compound, space group, system, method, remark, result
I4Li2Pb, P-1, -, r²SCAN, -, calculated electronic band gap 2.8 eV
CsKCl2F2, I4mm, "neutral Cl vacancy (5-fold site), 30-atom cell", HISS, doubtful, calculated max. energy gap near EF 4.017 eV
Cl4Cs2I2Pd (100) surface, I4/mmm, thickness t = 4.0 Å, HISS, -, calculated direct band gap 2.745 eV
Ga3Ti4V, I4/mmm, -, PBEsol, -, calculated HOMO-LUMO energy gap ΔEHL 0.000 eV
ordered Ba0.5Sr0.5Au2 (100) surface, Immm, thickness t = 7.1 Å, HSE06, -, mean density of states in a window of roughly ±0.2 eV centred on EF 0.249 states/eV per atom
AuCuPtTi, I-4m2, "neutral antisite Cu on the Ti sublattice, 32-atom host supercell", r²SCAN, -, mean density of states in a window of roughly ±0.4 eV centred on EF 0.521 states/eV per atom
Ag2Au3Pt2 (001) surface, C2/m, thickness t = 17.0 Å, optB88-vdW, -, mean density of states in a window of roughly ±0.2 eV centred on EF 0.479 states/eV per atom
Ag2SrTe2 (100) surface, I4/mmm, thickness t = 4.2 Å, r²SCAN, -, average nearest-neighbor distance ⟨dNN⟩ 2.783 Å; vertical distance between the film's topmost and bottommost nuclei 3.908 Å; shortest interatomic distance 2.652 Å